First-principles data

## hydroxylated monoclinic HfO2(001), with 7.6 bridging OH per nm², B atom (in B2H6; bonded to 3 H, and to O of the surface) of reacted B2H6 (rearranged), coverage 0.95 per nm²
r²SCAN ΔSCF on r²SCAN+rVV10 geometries results
remark: its lab check passed, but had no case like this; other products may be lower
E_B(B 1s) (adsorbate-free surface E_vac = 0, calibrated to one experimental line): 194.94 eV

## hydroxylated α-Al2O3(0001) surface with 15.3 bridging OH groups per nm², B atom (bonded to 3 O of the surface) of the adsorbed product of the step O-H* + (O)2BCl* → (O)3B* + HCl (earlier: BCl3 binds at O-H and loses Cl as HCl, then the grafted group loses Cl as HCl to another O-H), 0.73 nm⁻² coverage
PBEsol ΔSCF on r²SCAN+rVV10 geometries results
remark: its lab check passed, but had no case like this; the product may have lower forms
E_B(B 1s) (adsorbate-free surface E_vac = 0, calibrated to one experimental line): 196.21 eV